Computed values

We ran vdW-DF-C09 on BaLiSn (P63/mmc) and found that its heat of formation is -0.57 eV per atom.